Computed values

1. monoclinic CdMgCl4 [C2/m]: r2SCAN reciprocal of the direction-averaged inverse hole effective mass 1.481 m₀
2. tetragonal ZnSr2N2 [I4/mmm]: PBEsol (remark: doubtful) reciprocal of the direction-averaged inverse hole effective mass 0.740 m₀
3. PdPt3Se4S4 [P-1]: PBEsol (remark: doubtful) reciprocal of the direction-averaged inverse hole effective mass 0.665 m₀
4. tetragonal TiZr2SiO8 [I-4m2]: PBE reciprocal of the direction-averaged inverse hole effective mass 4.308 m₀, Voigt–Reuss–Hill shear modulus 71.42 GPa, Hill-averaged Young's modulus 190.9 GPa, elastic stiffness constant C11 335.5 GPa, elastic stiffness constant C12 81.91 GPa, elastic stiffness constant C13 134.7 GPa
5. tetragonal NbAlO4 [I-4m2]: r2SCAN (remark: doubtful) reciprocal of the direction-averaged inverse hole effective mass 2.876 m₀
6. rhombohedral CdPTe3 [R-3]: rev-vdW-DF2 reciprocal of the direction-averaged inverse hole effective mass 0.358 m₀
7. Hf3S5Se [Cm], sheet, 1 layer: GLLB-SC reciprocal of the direction-averaged inverse hole effective mass 0.275 m₀
8. orthorhombic NbYLa2O7 [Ama2]: r2SCAN reciprocal of the direction-averaged inverse hole effective mass 1.708 m₀